Computed values

Q: What does r2SCAN+D3(BJ) give for rhombohedral MgVI4 (R-3m, no. 166) (remark: doubtful)?
A: The CBM effective mass is 1.56 m_e.